Calculated properties

[a mean-field microkinetic model on optB88-vdW//rev-vdW-DF2 (worse than guessing on published processes)] thermal atomic layer deposition of Ni2Si by sequential exposure to Ni(CO)4, Si2Cl6 and H2 on the Ni-terminated (100) surface of δ-Ni2Si (lattice parameters b < a < c), doses: 10 Pa for 2 s then 100 Pa for 10 s then 100 Pa for 10 s, with 5 s purges (remark: this model missed its lab check; growth from the precursor alone may be false; the model has no sink for the precursor's carbon, so any that stays limits growth; unlimited, CVD-like growth from an endless supply of gas, off the film's composition, with solid SiO2 favoured): net Ni loading per cycle at T = 100 °C = 5700 atoms/nm², net Si loading per cycle at T = 100 °C = 0.013 atoms/nm²
[a mean-field microkinetic model on r2SCAN+rVV10//rev-vdW-DF2 (worse than guessing on published processes)] thermal NiCp(NO)/NH3/H2 ALD of Ni on Ni(111), doses: 10 Pa for 2 s then 100 Pa for 10 s then 100 Pa for 10 s, with 5 s purges (remark: this model missed its lab check; the model has no sink for the precursor's carbon, so any that stays limits growth; self-limited growth): net Ni loading per cycle at T = 300 °C = 4.2 atoms/nm², net Ni loading per cycle at T = 400 °C = 3.7 atoms/nm²
[a mean-field microkinetic model on optB88-vdW//rev-vdW-DF2 (worse than guessing on published processes)] thermal ALD of NiSi2 on Si-terminated NiSi2(111) from Ni(Me-amd)2, then SiH2Cl2, doses: 10 Pa for 2 s then 100 Pa for 10 s, with 5 s purges, Me-amd: N,N'-dimethylacetamidinate (remark: this model missed its lab check; growth from the precursor alone may be false; the precursor already loosens a ligand as it lands; the model has no sink for the precursor's carbon, so any that stays limits growth; saturation is unsure, as dense layers rebuild the surface; self-limited growth, off the film's composition, with solid C favoured): net Ni loading per cycle at T = 300 °C = 0.90 atoms/nm², net Si loading per cycle at T = 300 °C = 0.23 atoms/nm²
[a mean-field microkinetic model on rev-vdW-DF2 (worse than guessing on published processes)] thermal ALD of NiSi on Ni/Si-terminated NiSi(111) from Ni(iPr-amd)2, then SiH4, then H2, doses: 10 Pa for 2 s then 100 Pa for 10 s then 100 Pa for 10 s, with 5 s purges, iPr-amd: N,N'-diisopropylacetamidinate (remark: this model missed its lab check; growth from the precursor alone may be false; the precursor already loosens a ligand as it lands; the model has no sink for the precursor's carbon, so any that stays limits growth; self-limited growth, off the film's composition): net Ni loading per cycle at T = 400 °C = 1.8 atoms/nm², net Si loading per cycle at T = 400 °C = 3.6 atoms/nm²